Computed values

crystal & symmetry & method & remark & result \\
\hline
Nb2Ga5 & P4/mbm & r2SCAN meta-GGA & - & average interband contribution to Im(ε) in the 800–2500 nm range 38 \\
sodium thallium palladium oxide (Na3Tl3PdO8) & R-3m & r2SCAN meta-GGA & - & m_e* 0.43 m0 \\
Ti-Rh-Ir compound Ti6RhIr & Cmmm & r2SCAN meta-GGA & - & mean Bader effective charge Q_B of Ti 0.79 e; mean Bader effective charge Q_B of Rh -2.13 e; mean Bader effective charge Q_B of Ir -2.63 e \\
TiCeO3Br & C2/m & r2SCAN+U & - & hole effective mass along [010] 40 m0 \\
CeTiSbO6 & P312 & r2SCAN+U & - & volume per atom 13 A^3/atom \\
nickel gallium sulfide (Ni3Ga2S2) & R-3m & r2SCAN meta-GGA & metallic, and in good metals electrons carry most of the heat & K/μ 2.27; compressional wave velocity 4.86 km s⁻¹; v_t 2.56 km s⁻¹; average acoustic velocity 2.86 km s⁻¹; Debye temp. 353 K; minimum phonon thermal conductivity 0.95 W/(m K) \\
Sr-Mg-Ag compound Sr2Mg3Ag & R-3m & r2SCAN meta-GGA & - & Ag 4d electron count per atom (filled states) 9.9; centre of gravity of the occupied Ag 4d states with respect to the Fermi energy -4.71 eV \\
MgAg5SbO6 & P-31c & r2SCAN meta-GGA & - & elastic tensor component C11 179 GPa; elastic tensor component C12 92.3 GPa; elastic tensor component C13 78.9 GPa; elastic tensor component C33 297 GPa; elastic tensor component C44 15.9 GPa; elastic tensor component C15 2.4 GPa \\
C7H6BrCl & Pna21 & r2SCAN+rVV10 & - & heat of formation -0.1 eV/atom \\
C13H15ClMoO3 & P-1 & r2SCAN+rVV10 shifted to the HSE06 gap & - & index of refraction at 589 nm along a principal axis tilted 31° from a 1.85; n (λ = 589 nm, E at 29° to c) 1.91; index of refraction at 54° to the b-axis for a wavelength of 589 nm 1.98 \\
cesium lead chloride (Cs3Pb2Cl7) & I4/mmm & r2SCAN+rVV10 & - & V_zz(Pb) -4.32 ×10²¹ V/m²; EFG asymmetry parameter η at the Pb site 0.00 \\
MgPt4Zn2Ge & P4/mmm & r2SCAN meta-GGA & - & DOS(E_F) 0.24 per eV per atom \\